Simulation summary

compound  space group  theory  remark  ΔH$_{f}$ [eV atom⁻¹]
YZrPt$_{4}$Al$_{2}$  #187  SCAN  doubtful: it includes the strain energy of another functional's geometry  -1.4
Pb$_{4}$Se$_{3}$Te  #166  HSE06  -  -0.6
ZrSnO$_{4}$  #65  RPA@r2SCAN  -  -2.8
Mg2HgI6  C2/m  r2SCAN+rVV10  -  -1.2
Nb$_{3}$TiCN$_{2}$  #71  r²SCAN  -  -1.1
LaCu2Ga  R-3m  r2SCAN-L  -  -0.4
Hf2TaInC  P4/mmm  SG4  -  -0.4
half-Heusler MgCuSn  -  AM05+SOC  -  -0.2
Sr₄Ir₄AlCdSi₂  I4mm  optB88-vdW  doubtful: it includes the strain energy of another functional's geometry  -0.6
Ge$_{3}$SnS$_{3}$Se  #160  BEEF-vdW  doubtful: it includes the strain energy of another functional's geometry  -0.3
PbGe9  Cm  OFR2  doubtful: it includes the strain energy of another functional's geometry  0.1
InGa$_{3}$As$_{3}$N  #6  PET-OMat-S (machine-learned potential)  -  -0.2
Cd$_{3}$Ir$_{2}$Ag  #123  PBEsol+SOC  doubtful: it includes the strain energy of another functional's geometry  0.2
ZnSiN2  R-3m  r²SCAN  -  -0.5
BaHgO$_{2}$  #194  MACE-MPA-0 (machine-learned potential)  -  -1.7
LaHf$_{2}$In$_{3}$  #123  PET-OMat-S (machine-learned potential)  -  -0.2
SrAg3AlGa  P63/mmc  r2SCAN+SOC  -  -0.2
Ge3Sn3S4Se2  P3m1  mBEEF  doubtful: it includes the strain energy of another functional's geometry  -0.2
KClF$_{6}$  #148  r²SCAN  -  -1.3
InGaB2As4  Amm2  r2SCAN+SOC  -  0.0
BaAu$_{3}$Ga$_{2}$  #191  PBEsol  -  -0.5
Bi$_{2}$ScInO  #123  MACE-MPA-0 (machine-learned potential)  -  -0.7
BaSr3Ca2O6  C2/m  LDA  -  -3.2
Cd2Pb2S3Se  Pmm2  r²SCAN  -  -0.6
BaMgCu2Si2  P-3m1  MACE-MPA-0 (machine-learned potential)  -  -0.3
BaSb$_{2}$O$_{4}$  #166  LDA  doubtful: it includes the strain energy of another functional's geometry  -1.9
GaAl$_{4}$AsSb$_{4}$  #160  AM05  doubtful: it includes the strain energy of another functional's geometry  -0.1
GaAlBi2  R3m  WC  doubtful: it includes the strain energy of another functional's geometry  0.1
HfPtS$_{3}$Te  #156  rVV10  -  -1.0
CsTe  #55  r²SCAN  -  -1.1
TaRuCoCu  #216  LDA  -  -0.1
InAl$_{5}$P$_{4}$As$_{2}$  #156  LDA  -  -0.5